First-principles data

clean (100) surface of silicon with p(2×2) ordering of buckled dimers, surface Si atom (bonded to 3 Si, and to Si of the adsorbate; 0.3 Å below the adsorbate-free surface's top heavy atom) beside reacted SiMe2Cl2 (split into C2H6ClSi (on Si) and Cl (on Si)), coverage 0.85 per nm² | r2SCAN+rVV10 (remark: other products may be lower) | minimum Si–Si bond length 2.36 Å | maximum bond distance r$_{max}$(Si–Si) 2.41 Å | bond length from surface Si to adsorbate Si 2.34 Å
clean (001) face of TiSi$_2$ in the C54 structure, surface Si atom (bonded to 2 Si and 3 Ti, and to C of the adsorbate; 0.1 Å above the adsorbate-free surface's top heavy atom) beside intact adsorbed CO, coverage 0.64 per nm² | r2SCAN+rVV10 (remark: the thin slab distorts; the surface is metastable, as it has a lower form) | minimum Si–Si bond length 2.58 Å | maximum bond distance r$_{max}$(Si–Si) 2.59 Å | smallest bonded Si–Ti distance 2.64 Å | Si-Ti bond length (max) 2.82 Å | distance from surface Si to the bonded C atom of the adsorbate 1.90 Å